First-principles data

SiO2 [I41/amd], (100) surface, 5.3 Å film / GGA-PBE / average nearest-neighbor distance ⟨dNN⟩ 1.694 Å / z_max − z_min of the slab's atomic positions 4.124 Å / shortest interatomic distance 1.635 Å
(010)-oriented Pt2GeSi surface [P21/m], 7.4 Å thick / GGA-PBE / average nearest-neighbor distance ⟨dNN⟩ 2.414 Å / z_max − z_min of the slab's atomic positions 5.992 Å / shortest interatomic distance 2.367 Å